Computed values

Task: estimate the r²SCAN shifted to the HSE06 gap result for Li4Er3TmS8 in R-3m, no. 166.
Answer: no(589 nm) 2.47 and refractive index nc at 589 nm 2.35

Task: estimate the r²SCAN shifted to the HSE06 gap result for CdZn3O4 in P3m1, no. 156.
Answer: no(589 nm) 2.19 and refractive index nc at 589 nm 2.46

Q: What does r²SCAN+rVV10 shifted to the HSE06 gap give for InCrSe3 in Pnma, no. 62?
A: The index of refraction along a at a wavelength of 589 nm is 3.39, the nb(589 nm) is 3.65 and the refractive index nc at 589 nm is 3.32.

Q: What does r²SCAN+rVV10 shifted to the HSE06 gap give for CsAuNpS3 in Cmcm, no. 63?
A: The index of refraction along a at a wavelength of 589 nm is 3.00, the nb(589 nm) is 2.40 and the refractive index nc at 589 nm is 3.35.